Calculated properties

We ran HSE06 ΔSCF on r²SCAN+rVV10 geometries on an O atom (in C5H9O2; bonded to C, and to Zr of the surface; accepting an H bond from O; one of 2 alike) of reacted tBuCOOH (split into C5H9O2 (on Zr) and H (on O)) on (-111)-oriented monoclinic ZrO2 after surface hydroxylation (4.5 × 10¹⁴ OH/cm² in bridging sites) (adsorbed at an areal density of 0.75/nm²) (remark: its lab check passed, but had no case like this; other products may be lower) and found that its O 1s core ionization energy (relative to the vacuum level of the surface with no adsorbate, calibrated using one experimental peak) is 536.48 eV and its XPS chemical shift of O 1s from the substrate component is 1.85 eV.